GaZr4Se8 [F-43m] by r2SCAN+rVV10, from the Fermi surface -> mean plasma frequency 1.79 eV